PtNiSi2 (110) surface (space group P4mm, No. 99), film 9.2 angstroms in thickness
functional: DFT-PBE
E_vac − E_F: 4.87 eV

fluorite-type cobalt disilicide (111) surface, film 15.4 angstroms in thickness
functional: DFT (LDA)
E_vac − E_F: 5.21 eV
measured: CoSi2 (Fm-3m): work function 4.4 eV

AgCuNiSn (110) surface (space group F-43m, No. 216), film 6.7 angstroms in thickness
functional: DFT-PBE
E_vac − E_F: 4.56 eV

CoCu, thin (11-20)-oriented layer, approx. thickness 7 Å, Ni instead of the outermost Co
functional: DFT-PBE
E_vac − E_F: 4.42 eV

η-AuSn4 (001) surface (space group Ccce, No. 68), film 13.1 angstroms in thickness
functional: DFT-PBE
E_vac − E_F: 4.22 eV

Ge2SiC (010) surface (space group Cm, No. 8), film 4.7 angstroms in thickness
functional: DFT (r2SCAN)
remark: doubtful
E_vac − E_F: 4.72 eV

nickeline (nickel arsenide), (11-20) surface, film 3.6 angstroms in thickness
functional: DFT (r2SCAN)
E_vac − E_F: 4.78 eV

TiNiSi2, thin (001)-oriented layer, with a thickness of about 10 Å, orientation given in the ordered crystal's own axes
functional: DFT-PBEsol
E_vac − E_F: 3.65 eV

Zr4CP4 (100) surface (space group I4/mmm, No. 139), film 6.9 angstroms in thickness
functional: DFT (r2SCAN)
E_vac − E_F: 4.08 eV

WSeTe, Sb on the W site (SbW) in a sheet, site fraction 1/12
functional: vdW-DF-cx
remark: doubtful
E_vac − E_F: 5.03 eV

HfSeTe, freestanding sheet
functional: DFT-PBE
remark: doubtful
E_vac − E_F: 4.78 eV

copper gallium oxide (CuGaO2) (space group R3m, No. 160), freestanding sheet, 2-layer
functional: rev-vdW-DF2
remark: doubtful
E_vac − E_F: 4.88 eV

rutile tungsten dioxide (001) surface (space group P42/mnm, No. 136), film 4.0 angstroms in thickness
functional: DFT-PBEsol
E_vac − E_F: 3.21 eV
measured: WO2 (P21/c): work function 4.95 eV

Ag, (0001) film, about 7 Å thick, with Ni for the outermost Ag
functional: DFT-PBEsol
E_vac − E_F: 4.48 eV

niobium-tin (Nb3Sn), thin (111)-oriented layer, thickness: approx. 7 Å
functional: rVV10
E_vac − E_F: 4.77 eV

HfZrSi4 (010) surface (space group Amm2, No. 38), film 5.5 angstroms in thickness
functional: DFT-PBE
E_vac − E_F: 4.48 eV